rhombohedral hafnium titanium sulfide Hf3TiS8 in R-3m, No. 166, lanthanum on the hafnium site, site fraction 1/12
functional: r2SCAN+D3(BJ)
calculated maximum bandgap in the neighbourhood of the Fermi energy: 0.888 eV
calculated HOMO-LUMO gap: 0.000 eV

monoclinic FeSeO3F in P21/c, No. 14
functional: SOGGA11-X
remark: not the ground state
calculated maximum bandgap in the neighbourhood of the Fermi energy: 5.734 eV
calculated HOMO-LUMO gap: 5.734 eV
maximum atom-resolved spin moment: 4.347 μ_B

monoclinic calcium copper rhodium oxide Ca3CuRhO6 in C2/c, No. 15
functional: PBEsol
remark: doubtful
calculated maximum bandgap in the neighbourhood of the Fermi energy: 1.569 eV

M-type lutetium tantalate, phosphorus on the oxygen site (3-fold site), site fraction 1/16
functional: HSE06
calculated maximum bandgap in the neighbourhood of the Fermi energy: 1.524 eV
calculated HOMO-LUMO gap: 1.524 eV
net spin magnetisation per cell: 1 μ_B
maximum atom-resolved spin moment: 0.448 μ_B

monoclinic scandium indium gallium nitride ScIn2Ga2N5 in Cm, No. 8, silicon on the indium site (site 2 of 2), site fraction 1/6
functional: HSE06
calculated maximum bandgap in the neighbourhood of the Fermi energy: 2.307 eV
calculated HOMO-LUMO gap: 0.000 eV

cubic zirconium rhodium arsenide ZrRhAs in F-43m, No. 216
functional: DD-r2SCANH
calculated maximum bandgap in the neighbourhood of the Fermi energy: 1.710 eV
calculated HOMO-LUMO gap: 1.710 eV

rocksaline MgMoN2, calcium on the magnesium site, site fraction 1/8
functional: DD-r2SCANH
calculated maximum bandgap in the neighbourhood of the Fermi energy: 1.110 eV
calculated HOMO-LUMO gap: 1.110 eV

monoclinic Ge8S3Se3Te2 in Cm, No. 8, lead on the germanium site (site 2 of 6), site fraction 1/16
functional: TASK
calculated maximum bandgap in the neighbourhood of the Fermi energy: 1.238 eV
calculated HOMO-LUMO gap: 1.238 eV